DFT results

formula, case, functional, remark, result
near-interface O dangling bond bonded to two Hf for a-HfO2 on 1L-MoS2, 1.2 Å into the amorphous HfO2 from interface 2, r2SCAN+rVV10, one site in one model; a metastable level in HSE06; the same calculation in HSE06 missed its lab check, transition level above valence band of monolayer MoS2 (0/-1) 0.02 eV
O vacancy near the interface of amorphous Al2O3 on monolayer MoS2, "6.2 Å into the amorphous Al2O3 from interface 1, at a site bonded to 3 Al", TASK, one site in one model; one charge is only metastable; a nearby site is lower; a lower state of another sort isn't counted; includes a wider rearrangement of the stack; not converged with the cell's size; a lower structure may be missing; the same calculation in HSE06 missed its lab check, transition level above valence band of monolayer MoS2 (+2/+1) 4.12 eV; transition level above valence band of monolayer MoS2 (+2/0) 3.29 eV
V_Mo near the a-SiO2/1L-MoS2 interface, "3.1 Å into the monolayer MoS2 from interface 2, at a site bonded to 6 S", TASK, one site in one model; one charge is only metastable; includes a wider rearrangement of the stack; the carrier is trapped on other atoms nearby; not converged with the cell's size; the same calculation in HSE06 missed its lab check, transition level above valence band of monolayer MoS2 (+1/0) -0.10 eV